Formula	Symmetry	System	Functional	Result
Mo2S7	P3m1	-	r²SCAN+rVV10	magnetic moment 0.0 μB/atom
trigonal Bi$_2$MgO$_6$	P-31m	(0001) face	r2SCAN meta-GGA	surface energy 0.5 J/m2
monoclinic Pt$_{14}$CuGe	P2/m	-	r2SCAN meta-GGA	formation energy -0.1 eV/atom
monoclinic Ba$_2$WO$_2$N$_2$	P2$_1$/c	-	r2SCAN meta-GGA	density 6.47 g/cm³; energy above competing phases -56 meV/atom